Computed values

compound  space group  case  functional  bulk modulus [GPa]  experiment
Na$_{2}$NiCuAs$_{2}$  P-6m2, No. 187  -  r²SCAN  50  -
TaMoVCrC$_{2}$  Pm, No. 6  superlattice period 1 + 1  PET-OMat-S (machine-learned potential)  256  -
LaPtCu$_{2}$  R3m, No. 160  -  PET-OMat-S (machine-learned potential)  81  -
Hf$_{2}$CoPt  P2$_{1}$/m, No. 11  -  MACE-MPA-0 (machine-learned potential)  165  -
CoPdSi$_{2}$  Pmn2$_{1}$, No. 31  superlattice period 2 + 2  MACE-MPA-0 (machine-learned potential)  163  -
Mg2NiAl  P63/mmc  -  MACE-MPA-0 (machine-learned potential)  72  -
rutile ruthenium oxide  -  -  WC  287  bulk modulus 270 GPa
Sc6SiGeS4  Pmmn  2 + 2 superlattice  SevenNet-0 (machine-learned potential)  83  -
ordered LiLuPdSi$_{0.5}$Ge$_{0.5}$  P3m1, No. 156  superlattice period 3 + 3  PBEsol  107  -
ordered IrSnSe$_{0.5}$S$_{0.5}$  Pc, No. 7  superlattice period 2 + 2  PET-OMat-S (machine-learned potential)  118  -
TlRbLi$_{2}$TeSe  P4mm, No. 99  superlattice period 1 + 1  MACE-MPA-0 (machine-learned potential)  14  -
InGaBiAs  Pmm2, No. 25  superlattice period 1 + 1  PBEsol  48  -